Simulation summary

Calculations on Na2Ti6O13 (C2/m) with PBE yield a lattice parameter a of 15.259 Å, a lattice constant b of 3.753 Å, a c-axis lattice parameter of 9.278 Å and a crystallographic angle β of 99.14 degrees.